r2SCAN molecular dynamics gives the recoil ejection of Si from the surface of clean Si(100)-p(2×2) buckled-dimer surface after addition of 10.2 Cl atoms per nm² (kick along the outward normal to the Si atom and not to its ligands, which has 1 Si-Si and 3 Si-Cl bonds to the surface or its ligands and lies 1.03 Å below the highest atom, 1.18 nm² cell at 0 K) (remark: not checked against measurements; it's so stretched that it may come apart) an estimated outward kinetic energy E_k retained by SiCl3 after ejection by a recoil of 14.39 eV of 2.14 eV.